Computed values

HSE06 gives Pt4NiCu5 [C2/m] (remark: doubtful: it includes the strain energy of another functional's geometry) an E_form of -0.2 eV atom⁻¹. r²SCAN predicts that InCrO3 [R-3] has a theoretical maximum bandgap in the neighbourhood of the Fermi energy of 1.907 eV and a theoretical E_LUMO − E_HOMO of 1.907 eV.